Computed values

Task: estimate the r²SCAN+SOC result for tetragonal InAu5 [P4/mmm, no. 123].
Answer: density of states within about 0.4 eV of the Fermi level 0.328 states/eV per atom

Task: estimate the OFR2 result for W_V in tetragonal AlCuV [P4/nmm, no. 129] (substitution level 1/8).
Answer: density of states within about 0.4 eV of the Fermi level 0.520 states/eV per atom

Q: What does DFT-r2SCAN give for Ti5VN3 [Cmmm] (remark: doubtful: a missing or small moment may come from starting with too little spin, or none)?
A: The density of states within about 0.4 eV of the Fermi level is 0.515 states/eV per atom.

Task: estimate the DFT-PBEsol result for O_i^{0} in tetragonal NiPtCo2 [P4/mmm, no. 123] (32-atom simulation cell).
Answer: density of states within about 0.4 eV of the Fermi level 1.105 states/eV per atom, spin polarisation near the Fermi level -59.60 %, net spin moment of the cell 38.06 μB and largest spin moment on one atom 1.823 μB

Task: estimate the PBEsol+U result for tetragonal Zn3S2Se [I-4m2, no. 119].
Answer: calculated widest gap near the Fermi level 1.838 eV and calculated gap between filled and empty levels 1.838 eV

Q: What does rVV10 give for a 2D sheet of monoclinic W3NbS8 [Pm, no. 6] (layer count 1)?
A: The density of states within about 0.2 eV of the Fermi level is 0.316 states/eV per atom.

Q: What does MS-PBEl give for V_Si^{0} (site 11 of 11) in monoclinic GeSi11C2 [Cm, no. 8] (28-atom simulation cell)?
A: The density of states within about 0.4 eV of the Fermi level is 0.121 states/eV per atom.

Task: estimate the PET-OMat-S (machine-learned potential) result for the (10-10) surface of FeCoSi [P-62m] (5.1 Å film).
Answer: surface energy 2.36 J/m2